trigonal Ti3Ta3C4Si2 [P-3m1], V_{C}^× defect (site 2 of 2), 48-atom supercell, referenced to the pure elements by MACE-MPA-0 (machine-learned potential) -> formation energy E_f 2.22 eV
MoRu2, thin (0001)-oriented layer, t ≈ 13 Å, outermost Ru atoms replaced with Fe by HSE06 -> calculated bandgap energy 0.00 eV
rhombohedral KNbO3 by DD-RSH-CAM -> calculated largest spacing between adjacent energy levels near the Fermi level 4.701 eV, calculated E_gap (HOMO-LUMO) 4.701 eV
tetragonal Zr2Co2Sn [P4/mbm] by HSE06 -> calculated bandgap energy 0.00 eV